Computed values

Compound  Symmetry  Case  Functional  Remark  Result
hydroxylated monoclinic HfO2(001), with 7.6 bridging OH per nm²  -  band of the O-H stretch of hydrogen-bonded OH bonded to two Hf (the lower in wavenumber of 2 such; one mode per cell) at the reacting site after the step O-H* + MoO2Cl2 → O-MoO2Cl* + HCl, 1.1 nm² cell  rev-vdW-DF2  such values missed their lab check in r2SCAN+rVV10; the product may have lower forms  harmonic frequency 2816 cm-1
amorphous phase of TiO$_2$  -  reaction Ti-O + H2S → Ti-SH + H-O of one molecule with one Ti-O bond, at one 1.88 Å bond picked for a low transition state, with the attacked Ti bonded to 6 O, and the leaving O to 3 Ti at angles of 94° and 131° to the bond, in the product  r²SCAN+rVV10  a learned potential made the glass; other bonds change too; the attacked bond doesn't fully break  Bader charge on the attacked Ti atom 2.27 e; net Bader charge on the departing O -1.30 e; Bader effective charge of the S atom originating from the molecule -0.46 e; Bader charge of the transferred hydrogen 0.64 e
interstitial H near the interface of Al2O3 on In-terminated InP(001)  -  0.7 Å into the amorphous Al2O3 from interface 2, the lower cation-terminated (001) face of InP against Al2O3, bonded to 1 O at charge +1, bonded to 1 In at charge -1  r2SCAN  one site in one model; one charge is only metastable; includes a wider rearrangement of the stack; its depth differs with its charge; the same calculation in HSE06 missed its lab check  (+1/-1) charge transition level above the VBM of InP 1.42 eV
m-ZrO$_2$  -  sulfur hopping between interstitial positions, path: the lowest for long-range travel within one plane, charge +2  HSE06  a rival form or path lies close; not checked against measurements  migration volume (positive if pressure raises the barrier) 11.5 Å3; slope of migration energy vs. tensile biaxial strain in the (001) plane -54 meV/%; strain derivative of the migration barrier for uniaxial stress along [100] (tensile strain positive) 27 meV/%
amorphous In-Ga-Zn-O (In:Ga:Zn = 1:1:2)  -  Zn atom (bonded to 4 O; 3.38 Å from the defect) at an O vacancy holding two H (charge +2; as one H on metal and a hydroxyl; the missing O was bonded to 1 Ga and 2 Zn; nearest metals Ga at 1.9 Å, Zn at 2.0 Å, Zn at 2.5 Å, Ga at 3.3 Å and Zn at 3.4 Å)  LAK on r²SCAN geometries  such values missed their lab check; a learned potential made the glass  ⁶⁷Zn quadrupolar coupling constant C_Q 33.7 MHz
gas-phase reaction Al(C$_2$H$_5$)$_2$Cl + HCl → Al(C$_2$H$_5$)Cl$_2$ + C$_2$H$_6$  -  -  ωB97M-V//ωB97X-D3(BJ)  -  transmission coefficient κ (Eckart tunneling, highest TS, 100 °C) 1.2; transmission coefficient κ (Eckart tunneling, highest TS, 200 °C) 1.1; transmission coefficient κ (Eckart tunneling, highest TS, 300 °C) 1.1; transmission coefficient κ (Eckart tunneling, highest TS, 400 °C) 1.1
Ta2Si  I4/mcm  free-standing 1.76 nm thick (101) film, 27 atomic layers, both faces Ta-terminated and cut 0.34 Å above the next Si layer, 300 K, current along [010]  PBEsol on rescaled r²SCAN geometries  not checked against measurements  conductance per unit width in the ballistic limit (Fermi energy shifted by -0.2 eV) 4.84 G₀/nm; conductance per unit width in the ballistic limit (Fermi energy shifted by -0.1 eV) 4.80 G₀/nm; conductance per unit width in the ballistic limit (Fermi energy shifted by +0.1 eV) 4.38 G₀/nm; conductance per unit width in the ballistic limit (Fermi energy shifted by +0.2 eV) 5.08 G₀/nm
bilayer of GaSe-type Ga2SSe (S-Ga-Ga-Se from the bottom) on HfS2 in AbC BaaB stacking  -  sites lettered from the bottom, anions in capitals, strained to a common lattice  optB86b-vdW  not checked against measurements  computed energy band gap 0.9 eV
α-cristobalite SiO2(101) with 4.9 single silanols per nm²  -  reaction O-GaMe2* + OH → O-GaMe(CH2)* + H2O (hydrogen abstraction by a radical; following O-H* + GaMe3 → O-GaMe2* + CH4; the grafted Ga is bonded to one O and one OH of the surface), 1.63 nm² cell  transition-state theory on rev-vdW-DF2//r²SCAN+rVV10  not checked against measurements; a lower path may exist; depends by tenths of an eV on whether the radical is hydrogen-bonded; depends on whether the radical takes a hydrogen bond; the saddle may be that of another motion  base-10 logarithm of the forward reaction rate constant (s⁻¹) from the adsorbed complex at 100 °C 9.5; base-10 logarithm of the forward reaction rate constant (s⁻¹) from the adsorbed complex at 200 °C 10.5; base-10 logarithm of the forward reaction rate constant (s⁻¹) from the adsorbed complex at 300 °C 11.1; base-10 logarithm of the forward reaction rate constant (s⁻¹) from the adsorbed complex at 400 °C 11.6
zinc blende GaN with Be on 25% of the cation sites and Si on 25% of the cation sites  -  stress-free, one quasi-random Ga24Be12Si12N48 cell  LDA  not checked against measurements  energy above the wurtzite phase -16.4 meV per formula unit
amorphous InGaZnO$_4$ with an amorphous HfO$_2$ overlayer  -  O atom (bonded to 1 Ga at 1.82 Å, 1 Hf at 2.01 Å and 1 In at 2.19 Å; 2.2 Å from the defect's centre; 0.9 Å into the amorphous InGaZnO4 from the interface) at an O vacancy (charge 0; 0.9 Å into the amorphous InGaZnO4 from the interface) in a stack  PBEsol ΔSCF on HSE06 geometries  atoms' shifts narrowly missed their lab check; one small model of the interface  defect-induced shift in the O 1s binding energy of the same atom -0.30 eV; contribution of initial-state effects to the oxygen 1s XPS shift compared with the same atom without the defect -0.20 eV; O 1s chemical shift due to final-state effects, relative to the same atom in the defect-free system -0.10 eV
Hf$_{0.75}$Zr$_{0.25}$O$_2$ (polar orthorhombic Pca2₁) doped with Sr on 3.12% of the cation sublattice and charge-balanced by vacancies on 1.56% of O sites  -  stress-free, one quasi-random Hf23Zr8SrO63 cell, lowest unconstrained path found for polarization reversal in 32 formula units  LDA  not checked against measurements  ΔE$_{sw}$ (switching barrier) 50.9 meV per formula unit
amorphous In-Ga-Zn oxide (In:Ga:Zn = 2:1:1)  -  O atom (bonded to 3 In and 1 Ga; 2.89 Å from the defect) at interstitial H (charge -1; as a hydroxyl; nearest metals Ga at 2.2 Å, Zn at 2.3 Å, In at 2.4 Å, In at 3.0 Å and In at 3.0 Å)  r2SCAN  not checked against measurements; a learned potential made the glass; it may ionize in a larger cell; metals trap two of the electrons, and in HSE06 such forms are almost never as stable as charge +1; without the cell's charged background, about 0.2 eV higher per unit of positive charge; with the core hole its sign may differ  initial-state chemical shift of the O 1s binding energy from its mean in the defect-free film -0.15 eV; initial-state O 1s core-level shift (CLS) from the same atom's binding energy in the pristine structure -0.05 eV
4H-SiC  P6$_3$mc  titanium-magnesium pair ($\mathrm{Ti_{Si}}$–$\mathrm{Mg_{Si}}$), 4H polytype, charge 0, spin 1, on the quasi-cubic site of Si and the quasi-cubic site of Si, about C1 symmetry, nucleus: Ti with 4 C at 1.91 to 2.03 Å, part of the defect, 4.98 Å from the atom with the most spin  HSE06  transition-metal guests' couplings missed their lab check; the ground state is unsure; the orbital term is left out, and may be large  dipolar hyperfine constant T for ⁴⁷Ti (A∥ = a$_{iso}$ + 2T) 0.22 MHz
corundum (Al$_2$O$_3$)  -  hafnium-carbon pair ($\mathrm{Hf_{Al}}$–$\mathrm{C_{Al}}$), charge +1, spin 1/2, about C3 symmetry  PBEsol on HSE06 geometries  this charge is never the stable one  total spin population on the Al atoms 0.05 electrons; total spin population on the C atoms 0.63 electrons; total spin population on the Hf atoms 0.01 electrons; total spin population on the O atoms 0.31 electrons
ordered In$_{0.25}$Al$_{0.75}$As  P$\bar{4}$3m  fluorine on the arsenic site ($\mathrm{F_{As}}$), an ordered alloy, with the pure elements as reservoirs  rev-vdW-DF2 with HSE06 band edges  not checked against measurements  ΔH$_f$ (E$_F$ = E$_{VBM}$ + E$_g$/2) -1.95 eV; equilibrium charge state for a mid-gap Fermi level 0.00 e